Simulation summary

Q: What does r²SCAN give for MgSrAu2Zn2 (space group P-3m1, trigonal)?
A: The V/N is 21.1 Å3/atom.